* Ir2SbAsTe2 (P21): r2SCAN mean electron effective mass 0.79 m_e
* Sc4Y3GdO12 (Pm): HSE06 mean electron effective mass 1.91 m_e
* PtZrSSe3 (Pm), isolated sheet, 2 layers: rVV10 (remark: doubtful) mean electron effective mass 0.48 m_e
* ordered Si0.75Ge0.25S2 (P1): r2SCAN+D3(BJ) mean electron effective mass 1.00 m_e
* ordered In0.75Ga0.25Te0.5S0.5 (Pm): r2SCAN+D3(BJ) mean electron effective mass 0.16 m_e
* ordered LiMg0.5Cd1.5ScTe4 (C2): r2SCAN mean electron effective mass 0.51 m_e
* TlRbI2 (R-3m): r2SCAN mean electron effective mass 0.44 m_e
* WSSe (Pnma), isolated sheet, 3 layers: r2SCAN (remark: doubtful) mean electron effective mass 0.58 m_e